Crystal, System, Method, Remark, BE(W 4f7/2) relative to the Fermi edge with single-line experimental calibration [eV], XPS chemical shift of W 4f7/2 from the substrate component [eV]
pristine tungsten (110) substrate, "surface W atom (bonded to 10 W, and to Ru of the adsorbate; level with the adsorbate-free surface's top heavy atom; one of 4 alike) beside the adsorbed product of the step RuCp2 → Ru(C5H5)* + C5H5*, surface coverage 0.88 nm⁻²", PBEsol ΔSCF on r²SCAN+rVV10 geometries, "its lab check passed, but had no case like this; the product may have lower forms", 31.20, -0.19